Simulation summary

Q: What does r2SCAN+rVV10 and r2SCAN give for AlPS4 (#112)?
A: The dimensionless Fröhlich coupling strength for electrons is 1.10, the electron polaron binding energy is 59 meV, the polaron mass for electrons is 1.5 m0, the Fröhlich coupling constant α for holes is 1.11, the hole-polaron binding energy E_b is 59 meV and the polaronic hole mass is 1.6 m0.

Task: estimate the r2SCAN+U and HSE06 result for FeInF6 (#163).
Answer: highest infrared-active longitudinal optical mode frequency 635 cm-1

Task: estimate the r²SCAN result for Y(SeO4)F (#12) (temperature: 300 K).
Answer: frequency below which phonons contribute 50% of κ_L 57 cm-1 and frequency below which phonons contribute 90% of κ_L 222 cm-1

Q: What does HSE06+SOC give for electrons in CaLaON (P4/mmm)?
A: The largest ratio of power factor to scattering time at 300 K with a thermopower of at least 100 μV/K in magnitude is 3.7 ×10¹⁰ W/(m K² s), the largest ratio of power factor to scattering time at 600 K with a thermopower of at least 100 μV/K in magnitude is 12 ×10¹⁰ W/(m K² s) and the largest ratio of power factor to scattering time at 900 K with a thermopower of at least 100 μV/K in magnitude is 40 ×10¹⁰ W/(m K² s).

Q: What does r²SCAN give for BaSrPdO3 (C2/m)?
A: The ε_∞ is 5.33, the ionic dielectric constant is 9.43, the optical refractive index is 2.31, the birefringence Δn is 0.360, the sub-gap reflectivity R is 0.157 and the electronic dipole polarizability is 13.8 Å³ per formula unit.

Q: What does r2SCAN and HSE06 give for Y3BeCrS7 (#173)?
A: The wavenumber of the most intense infrared band is 180 cm-1, the highest infrared intensity among the vibrational modes is 1248 km/mol, the sum of IR intensities is 6323 km/mol and the highest infrared-active longitudinal optical mode frequency is 555 cm-1.

Q: What does r²SCAN give for Ti3TaC4 (#221)?
A: The scattering efficiency of the most intense Raman band is 0 ×10⁻⁹ per cm per sr and the total Raman efficiency S_tot is 0 ×10⁻⁹ per cm per sr.

Q: What does r2SCAN+U give for TbCoO3 (#62) (temperature: 300 K)?
A: The frequency below which phonons contribute 50% of κ_L is 70 cm-1 and the frequency below which phonons contribute 90% of κ_L is 243 cm-1.